gas-phase dissociative electron attachment e⁻ + Ir(EtCp)(CO) → Ir(CO) + EtCp⁻ / B2GP-PLYP-D3(BJ)//ωB97X-D3(BJ) (remark: not checked against measurements; a ground state's spin is unsure) / thermochemical threshold at 0 K 1.59 eV
zincblende SiGe (F-43m), Co incorporated on the Si sublattice (Co_Si), an ordered alloy, net spin 1 μB at charge 0 and 2 μB at charge -1 / HISS (remark: may be a broken-symmetry spin state; the carrier changes its orbital on the way; from an extrapolated curve; such barriers missed their lab check, and real ones can be far lower) / classical barrier to electron trapping by the defect in charge state 0, from configuration-coordinate curves 1.39 eV
elementary step OOH* + * → O2* + H* on Cu(111) / harmonic transition-state theory on RPBE//rev-vdW-DF2 / decadic logarithm of the forward rate coefficient in s⁻¹ at 200 °C 0.9 / decadic logarithm of the forward rate coefficient in s⁻¹ at 300 °C 3.0 / decadic logarithm of the forward rate coefficient in s⁻¹ at 400 °C 4.4 / log10 of the backward rate constant in site⁻¹ s⁻¹ at 300 °C and unit coverages 7.3
O vacancy in a stack of orthorhombic Hf0.5Zr0.5O2 between W(001) electrodes, 4.0 Å from the electrode's outer plane at interface 2, in the orthorhombic Hf0.5Zr0.5O2, at a site bonded to 1 Hf + 2 Zr, 7.5×10¹³ per cm² / HSE06 (remark: one site in one model; not checked against measurements) / defect formation energy at the electrode Fermi level, referenced to O2 molecules 5.99 eV / reaction energy for O scavenging from this site by the electrode, interstitial incorporation in its interior (negative = exothermic) 6.03 eV / relocation energy of oxygen from this site to the nearest interface (negative if favorable) 1.25 eV